Task: estimate the r²SCAN+rVV10 result for N2 (one molecule) on free-standing 1H-MoS2 monolayer with a V_MoS6 defect (at the equilibrium physisorption geometry) (remark: the molecule can also react with the sheet).
Answer: nitrogen-nitrogen bond length in the molecule 1.099 Å, largest sheet-atom displacement 0.00 Å and magnetic moment from the integrated net spin density 6 Bohr magnetons